Calculated properties

## Pt2B in P6_3/mmc, #194, point defect Be_Pt, 1 in every 16 substituted
SOGGA results
remark: doubtful: it includes the strain energy of another functional's geometry
substitutional energy: 0.22 eV

## Hf3BSe3 in P2_1/m, #11, (010) face, slab thickness = 5.3 Å
r2SCAN meta-GGA results
nearest-neighbor distance averaged over all atoms: 2.405 angstrom
distance between the top and bottom atomic planes of the slab: 4.519 angstrom
shortest interatomic contact: 1.909 angstrom

## Sc5SbSe4 in Immm, (010) surface, 9.7 Å film
DFT-LDA results
remark: doubtful: it includes the strain energy of another functional's geometry
E_surf: 1.08 J/m2

## YAgTe2 in P-42_1m, #113
rSCAN results
atomic volume: 29.9 Å³ per atom

## CsPbCl2Br in P4/mbm, #127
MACE-MPA-0 (machine-learned potential) results
c44: 6.63 GPa
Poisson's ratio from the Hill-averaged bulk and shear moduli: 0.280
aggregate compressional wave velocity V_P: 2.622 km/s
polycrystalline transverse sound velocity: 1.448 km/s
elastic Debye temperature θ_D: 142.6 K

## BaSnF6 in Fm-3m, #225, (001) face, slab thickness = 13.6 Å
HSE06 hybrid DFT results
E_surf: 0.24 J/m2

## AlB2-type ScB2, point defect Ga_B, 1 in every 16 substituted
r2SCAN meta-GGA results
unit cell dimension a: 3.201 angstrom
c lattice constant: 3.564 angstrom
average distance from the dopant site to its 3 nearest neighbors: 2.008 angstrom
relative variation of the volume per atom: 4.899 %

## Ni3In in I4/mmm, #139
PET-OMat-S (machine-learned potential) results
arithmetic mean of the Voigt and Reuss shear moduli: 52.53 GPa
E_VRH: 141.7 GPa
c11: 204.8 GPa
c12: 119.9 GPa
c13: 141.8 GPa
c33: 187.3 GPa

## Ag7Sn in Fm-3m, #225, neutral point defect Ag_Sn, 32 atoms per supercell
DFT (PBEsol) results
remark: doubtful
density of states within about 0.4 eV of the Fermi energy: 0.268 states/eV per atom

## Mg4ZrNb3N8 in R-3m, #166
mBEEF results
density of states within about 0.4 eV of the Fermi energy: 0.271 states/eV per atom

## Fe3Pt4Ni2 in C2/m, #12, (001) face, slab thickness = 7.6 Å
HSE12s results
density of states within about 0.2 eV of the Fermi energy: 0.335 states/eV per atom
spin polarization around the Fermi energy: -32.44 %
largest local spin magnetic moment μ_spin: 3.761 Bohr magnetons

## TiNi3Si4 in Pm, neutral Si vacancy (site 2 of 4), 32-atom cell, from the pure elements
HSE06 hybrid DFT results
remark: doubtful: it includes the strain energy of another functional's geometry
E_form: 0.77 eV

## Mg4SiGeSe8 in F-43m, #216
CAM-B3LYP results
calculated bandgap: 3.12 eV

## V3B2 in P4/mbm, #127, point defect In_V (6-fold site), 1 in every 18 substituted
HSE06 hybrid DFT results
substitutional energy: 5.42 eV

## ZrTaSi, (001) thin film, ≈7-Å-thick layer with the outermost Zr substituted by Nb, indices in the ordered crystal's lattice basis
PBEsol+DMFT results
calculated bandgap: 0.00 eV

## RbMnO6I in P312, #149, neutral point defect Va_O, 27-atom supercell, elemental reference states
HSE06 hybrid DFT results
remark: doubtful: it includes the strain energy of another functional's geometry
E_form: 2.03 eV